DFT results

bare Mo(110), band of the C-H stretch of CH3 bonded to Mo and Si (the lower in wavenumber of 2 such; 2 modes per cell) at the reacting site after the step SiMe3(NMe2) → SiMe3* + NMe2*, 1.1 nm² cell
functional: r²SCAN+rVV10
remark: the product may have lower forms
d_avg of the bonds involved in the stretching mode: 1.127 Å
Cartesian interatomic force constant along the bond: 21.1 eV/Å²

clean AlN(10-10) slab, band of the antisymmetric Al-N stretch of N bonded to three Al and Hf (the 3rd highest in wavenumber of 3 such; one mode per cell) at the reacting site after the step Hf(NMe2)4 → Hf(NMe2)3* + NMe2*, cell area 0.9 nm²
functional: GGA-PBEsol
remark: the product may have lower forms
d_avg of the bonds involved in the stretching mode: 1.921 Å